Task: estimate the HSE06 result for Cu₆CrO₈ (#225).
Answer: maximum magnetic moment on an individual atom 2.08 Bohr magnetons, μ_0M 0.00 T and energy of the lowest non-ferromagnetic order relative to the ferromagnetic state -1 meV per magnetic atom